According to optB86b-vdW, HfCoSi (R-3m) (on the lattice of VCoSi) has a mean density of states in a window of roughly ±0.2 eV centred on E_F of 0.401 states/eV per atom.
According to r2SCAN, Co2Pd6Ni (Fmmm) ((001) plane strained biaxially by +1.5%) has a mean density of states in a window of roughly ±0.2 eV centred on E_F of 0.782 states/eV per atom, an electron spin polarization in an energy window around E_F of -57.19 %, a maximum local spin moment of 2.246 Bohr magnetons, an energy relative to the unstrained structure of 3.291 meV/atom and a ⟨σ_∥⟩ (tension positive) of 2.480 GPa.
At the PBEsol level, Cu7Cd (Fm-3m) shows a mean density of states in a window of roughly ±0.2 eV centred on E_F of 0.311 states/eV per atom.
According to BEEF-vdW, Co3IrGe4 (C2/m) has a mean density of states in a window of roughly ±0.2 eV centred on E_F of 0.542 states/eV per atom.
According to r2SCAN, B2 RhTi (Pm-3m) has a mean density of states in a window of roughly ±0.2 eV centred on E_F of 1.366 states/eV per atom and an average v_F of 3.597 10⁵ m/s.
According to HSE06, In2GeSTe2 (P3m1) has a mean density of states in a window of roughly ±0.2 eV centred on E_F of 0.108 states/eV per atom.
According to PBEsol+SOC, Co2GaGe (Fm-3m) (uniaxial strain ε = +0.75% along [111]) has a mean density of states in a window of roughly ±0.2 eV centred on E_F of 0.412 states/eV per atom, a maximum local spin moment of 0.615 Bohr magnetons and a magnitude of the largest atomic orbital magnetic moment of 0.026 Bohr magnetons.
At the r2SCAN+rVV10 level, MgTiFe4 (F-43m) (+1% uniaxial strain along [111], other dimensions held) (remark: doubtful) shows a mean density of states in a window of roughly ±0.2 eV centred on E_F of 0.969 states/eV per atom, an electron spin polarization in an energy window around E_F of -67.41 %, a maximum local spin moment of 2.520 Bohr magnetons, an element-resolved orbital moment for the most magnetic element of 0.048 Bohr magnetons, an energy relative to the unstrained structure of 0.830 meV/atom and a uniaxial tensile stress (negative in compression) of 2.208 GPa.
At the HSE12 level, CaLaPd2Si4 (Amm2) shows a mean density of states in a window of roughly ±0.2 eV centred on E_F of 0.272 states/eV per atom.
At the HSE06 level, NbV2Si (Ama2) shows a mean density of states in a window of roughly ±0.2 eV centred on E_F of 0.732 states/eV per atom.
According to r2SCAN, Ti4Ru5Al (P4/mmm) (uniaxial strain ε = -2.4% along [100]) has a mean density of states in a window of roughly ±0.2 eV centred on E_F of 0.228 states/eV per atom, an energy relative to the unstrained structure of 11.18 meV/atom and a uniaxial tensile stress (negative in compression) of -10.10 GPa.
At the LDA level, YWO4 (Cmmm) ((010) plane strained biaxially by -1.5%) shows a mean density of states in a window of roughly ±0.2 eV centred on E_F of 0.494 states/eV per atom and a ⟨σ_∥⟩ (tension positive) of -8.672 GPa.
According to WC, La2Al2Pb3Ge (P3m1) (uniaxial strain ε = +1.6% along [11-20]) has a mean density of states in a window of roughly ±0.2 eV centred on E_F of 0.537 states/eV per atom.
According to PBEsol, InGaAs2 (R-3m) (+1.5% biaxial strain in the (11-20) plane) has a mean density of states in a window of roughly ±0.2 eV centred on E_F of 0.540 states/eV per atom and an average v_F of 7.760 10⁵ m/s.
According to r2SCAN, Mn2CoSi (F-43m) has a mean density of states in a window of roughly ±0.2 eV centred on E_F of 0.831 states/eV per atom, an average v_F of 3.064 10⁵ m/s, an electron spin polarization in an energy window around E_F of -55.58 % and a maximum local spin moment of 3.575 Bohr magnetons.
At the rSCAN level, Ta2MoMn (Fm-3m) shows a mean density of states in a window of roughly ±0.2 eV centred on E_F of 0.703 states/eV per atom and an average v_F of 4.547 10⁵ m/s.
At the LDA level, MoNi7 (P-6m2) ((0001) plane strained biaxially by -0.5%) shows a mean density of states in a window of roughly ±0.2 eV centred on E_F of 1.083 states/eV per atom, an energy relative to the unstrained structure of 0.853 meV/atom and a ⟨σ_∥⟩ (tension positive) of -2.587 GPa.
According to r2SCAN, AgIn2Br7 (R-3m) has a mean density of states in a window of roughly ±0.2 eV centred on E_F of 0.363 states/eV per atom.
According to r2SCAN, NiAg5 (Cmmm) has a mean density of states in a window of roughly ±0.2 eV centred on E_F of 0.349 states/eV per atom.
According to LDA (VWN), MAX-phase Mo2GaC has a mean density of states in a window of roughly ±0.2 eV centred on E_F of 0.578 states/eV per atom.
At the MVS level, MgLa2N (P63/mmc) (lattice fixed to that of MgSc2N) (remark: doubtful) shows a mean density of states in a window of roughly ±0.2 eV centred on E_F of 1.006 states/eV per atom.
According to mBEEF, ZrW2NbC4 (C2/m) ((001) plane strained biaxially by +2.4%) has a mean density of states in a window of roughly ±0.2 eV centred on E_F of 0.284 states/eV per atom.
At the WC level, Pt2PdNi3 (P3m1) shows a mean density of states in a window of roughly ±0.2 eV centred on E_F of 1.587 states/eV per atom, an electron spin polarization in an energy window around E_F of -66.47 % and a maximum local spin moment of 0.863 Bohr magnetons.
According to HSE06, Hf2GaC (R3m) (under 8 GPa pressure) (remark: doubtful: the average over energy may be far from the value at the Fermi level itself, and can even change the other way) has a mean density of states in a window of roughly ±0.2 eV centred on E_F of 0.188 states/eV per atom.